DFT results

DFT-r2SCAN predicts that CaSe3Sn2 (#71) (remark: without LO-TO splitting) has an ω_max(Γ) of 186 cm^-1.
DFT (LDA) predicts that CuNiSc (#74) has a DOS near EF (about ±0.2 eV) of 0.613 states/eV per atom.
DFT (LDA) predicts that ZrSnTe (P4/nmm) (remark: doubtful) has a DOS near EF (about ±0.2 eV) of 0.206 states/eV per atom.
DFT-PBEsol gives AlCoCu (#107) (ε_[110] = -2.4%, uniaxial) a cell volume per atom of 11 A^3/atom.
HSE12s predicts that LiAgIn2Se2S2 (C2) has an electron effective mass m* of 0.21 m0.
WC predicts that C5MoW4 (#38) has a DOS near EF (about ±0.2 eV) of 0.163 states/eV per atom.
DFT-HSE06 gives AlIr2Mn (#123) (remark: without LO-TO splitting) an ω_max(Γ) of 378 cm^-1.
DFT-r2SCAN predicts that AlSnTi2 (#119) has a cell volume per atom of 18 A^3/atom.
HSEsol predicts that Al5As2Sb3 (#8) has a calculated lowest direct bandgap of 1.950 eV.
DFT-HSE06 predicts that AcAlF6 (R-3m) (at 8 GPa) has a calculated band gap of 10.4 eV.
DFT-r2SCAN gives La3OY (#221) a formation energy from the elements of -1.2 eV atom⁻¹.
DFT (LDA) predicts that GaInSSe2 (#9) has a cell volume per atom of 29 A^3/atom.
vdW-DF-C09 predicts that ZrTiCl4F2 (I4/mmm) (remark: doubtful: it includes the strain energy of another functional's geometry) has a formation energy from the elements of -2.4 eV atom⁻¹.
As measured, N2 (solid, Pa-3) at ambient pressure has a density of 1.03 g/cm³ (corrected to 0 K). HSE06+D3 predicts that α-N (Pa-3) (at 1 GPa) has a theoretical density of 1.260 g cm⁻³ and a nearest-neighbor distance averaged over all atoms of 1.101 angstrom.
DFT-PBEsol gives Ca3SnF2 (Cmcm) (remark: doubtful) a static dielectric constant of 25.
DFT-PBEsol predicts that PbSe2 (#140) has a VRH shear modulus G of 21.19 GPa, an isotropic Young's modulus in the Voigt–Reuss–Hill (VRH) scheme of 56.21 GPa, an elastic stiffness constant C11 of 75.38 GPa, an elastic stiffness constant C12 of 56.66 GPa, an elastic stiffness constant C13 of 39.62 GPa and an elastic stiffness constant C33 of 68.80 GPa.